First-principles data

According to harmonic transition-state theory on r2SCAN+rVV10//rev-vdW-DF2, *CH3CH(CH3)NC → *CH3CH(CH2)NC + *H over Ni(111) (remark: the same calculation in rev-vdW-DF2 missed its lab check on barriers) has a log₁₀ of the forward rate constant k_f (s⁻¹) at 200 °C of 3.7, a log₁₀ of the forward rate constant k_f (s⁻¹) at 300 °C of 5.2, a log₁₀ of the forward rate constant k_f (s⁻¹) at 400 °C of 6.2 and a log10 of the reverse rate constant in s⁻¹ at 300 °C, per site at unit coverages of 8.0. At the harmonic transition-state theory on rev-vdW-DF2 level, the dissociation of adsorbed cyclo[CH(SiH2)CHCHCHCH] into adsorbed Cp and SiH2 on the Ni-terminated (100) surface of δ-Ni2Si (lattice parameters b < a < c) (remark: this method missed its lab check on barriers; no saddle, as the path falls straight to the products) shows a log₁₀ of the forward rate constant k_f (s⁻¹) at 200 °C of 6.7, a log₁₀ of the forward rate constant k_f (s⁻¹) at 300 °C of 8.0, a log₁₀ of the forward rate constant k_f (s⁻¹) at 400 °C of 9.0 and a log10 of the reverse rate constant in s⁻¹ at 300 °C, per site at unit coverages of 8.4. At the harmonic transition-state theory on rev-vdW-DF2 level, the reaction Ni(dmap)2* → Ni(CH3N(CH3)CHCH(CH3)O)(dmap)* + H* on Ni/Si-terminated NiSi(111) precovered with 2.6 Si per nm² (1.54 nm² cell, dmap: 1-dimethylamino-2-propoxide) (remark: this method missed its lab check on clean surfaces' barriers; may be too fast, as any rise to the separated fragments isn't counted) shows a log₁₀ of the forward rate constant k_f (s⁻¹) at 200 °C of -8.3, a log₁₀ of the forward rate constant k_f (s⁻¹) at 300 °C of -4.7, a log₁₀ of the forward rate constant k_f (s⁻¹) at 400 °C of -2.1 and a log10 of the fraction of gas-phase collisions with the surface that lead to reaction at 300 °C of -7.4. At the harmonic transition-state theory on rev-vdW-DF2 level, splitting of SiCl2CH3* into co-products CH3* and SiCl2* on the (110) face of molybdenum (remark: this method missed its lab check on barriers; the barrier may be far too high, as the path may not begin at the reactant's lowest pose; further bonds break past the saddle) shows a log₁₀ of the forward rate constant k_f (s⁻¹) at 200 °C of -13.0, a log₁₀ of the forward rate constant k_f (s⁻¹) at 300 °C of -8.5, a log₁₀ of the forward rate constant k_f (s⁻¹) at 400 °C of -5.4 and a log10 of the reverse rate constant in s⁻¹ at 300 °C, per site at unit coverages of -8.8.